When ordered Al₀.₈Ga₀.₂P₀.₄As₀.₆ (space group Cm, No. 8) is calculated with DFT-HSE06 (remark: doubtful: it includes the strain energy of another functional's geometry), the mixing enthalpy with respect to Imm2 Al₅P₂As₃ and Imm2 Ga₅P₂As₃ is -0.044 meV per atom.
We ran mBEEF on ordered Al₀.₂Ga₀.₈P₀.₄As₀.₆ (space group Cm, No. 8) (remark: doubtful: it includes the strain energy of another functional's geometry) and found that its mixing enthalpy with respect to Imm2 Al₅P₂As₃ and Imm2 Ga₅P₂As₃ is -3.105 meV per atom.